DFT results

When MnIrO4 (P2/m, #10) ((100) plane strained biaxially by +2%, remaining dimensions unchanged) is calculated with r2SCAN (remark: doubtful), the N(E) within ~0.2 eV of EF is 0.316 states/eV per atom, the spin polarization near EF is 83.97 % and the largest on-site spin moment is 2.918 μ_B.

We ran rev-vdW-DF2 on Ge3SSe5 (P31m, #157) and found that its volume per atom is 22.5 Å3/atom.

When Fe7Pb7F34 (C2/m, #12) is calculated with LDA+U (remark: not the ground state), the net spin moment is 0.71 μ_B/atom.

When NaGaBi (C2/m) (+3.6% shear strain between [100] and [010]) is calculated with r2SCAN (remark: doubtful: the cell may not be fully relaxed), the mean nearest-neighbor separation is 2.823 Å, the shortest Bi–neighbor distance in the first coordination shell is 2.822 Å and the longest Bi–X distance (X = first-shell neighbor) is 3.279 Å.

When InSe (C2/m, #12) ((100)-plane biaxial strain: -1.5%) is calculated with rVV10 (remark: doubtful: it relaxed to a cell whose proportions differ from the given one's by over 8%), the CBM effective mass is 0.21 mₑ. In experiments on unstrained InSe (phase not stated), the electron mass is 0.143 m_e.

When LuYO4 (Cm, #8) is calculated with HSE06, the computed lowest direct band-gap energy E_dir is 5.939 eV and the hole conductivity effective mass (directional harmonic mean) is 1.835 mₑ.

When CaIn2PbCl6 (R3, #146) is calculated with PET-OMAD-S (machine-learned potential), the volume per atom is 31.0 Å3/atom.

When ThTeF2 (Pmmn, #59) is calculated with PBEsol, the E_f is -3.00 eV per atom.

We ran PET-OMat-S (machine-learned potential) on Ba2Cu2Te2Se (C2/m, #12) and found that its compression modulus is 32 GPa.

When Sr2MnWO6 (P21/c) (+0.8% biaxial strain in the (100) plane) is calculated with HSE06 (remark: not the ground state), the longest W–X distance (X = first-shell neighbor) is 1.920 Å and the out-of-plane strain normal to (100) is -0.632 %.

We ran r2SCAN+rVV10 on CBr2O4 (Pna2_1, #33) and found that its hole conductivity effective mass (directional harmonic mean) is 4.339 mₑ.

We ran MS1 on Ag8Al2P (C2/m, #12) (remark: doubtful: it includes the strain energy of another functional's geometry) and found that its E_f is 0.00 eV per atom.

When ordered Ba0.5Sr0.5PdRh2In4 (P2/m, #10) is calculated with PBEsol, the E_f is -0.43 eV per atom.

We ran r2SCAN on SrCo3V4O12 (Im-3) and found that its net spin moment is 0.65 μ_B/atom.

We ran HSE12s on Mg2SiO4 (P-3m1) (-1.5% uniaxial strain along [1-100]) and found that its computed electronic band gap is 7.11 eV. Experiment gives unstrained Mg2SiO4 (forsterite, Pnma) a band gap of 7.8 eV.

When MgCd3S3Se (Fmmm) is calculated with MACE-MPA-0 (machine-learned potential), the polycrystalline transverse sound velocity is 2.427 km/s and the Debye temperature from elastic wave velocities is 292.8 K.

When Ca3Cu2Hg2P4 (P-3m1, #164) is calculated with HSE06, the computed electronic band gap is 0.82 eV.

When CaPbF6 (R-3, #148) is calculated with PBEsol, the E_f is -2.58 eV per atom.

We ran LDA on C15H10Se2 (P-1, #2) (remark: doubtful: it includes the strain energy of another functional's geometry) and found that its E_f is 0.10 eV per atom.

We ran LDA on ordered Mg0.2Cd0.4Zn0.4O (I-4m2, #119) and found that its E_f is -1.71 eV per atom.

We ran HSE06@PBE on Ca2ZrSnS6 (P2_1/c, #14) ((001)-plane biaxial strain: -0.8%) and found that its computed electronic band gap is 1.67 eV.

When MnGe2 (I4/mcm, #140) is calculated with MS-PBEl, the net spin moment is 0.59 μ_B/atom.

When ordered Cd0.25Hg0.75Te (I-42m, #121) is calculated with PBEsol, the E_f is -0.20 eV per atom.

When Cd3Zn3Se5Te (P3m1, #156) ((0001)-plane biaxial strain: +0.8%) is calculated with HSE06, the unit-cell edge length a is 4.267 Å, the lattice parameter c is 20.77 Å, the density ρ is 5.352 g cm⁻³, the mean nearest-neighbor separation is 2.549 Å, the shortest Se–neighbor distance in the first coordination shell is 2.465 Å and the longest Se–X distance (X = first-shell neighbor) is 2.660 Å.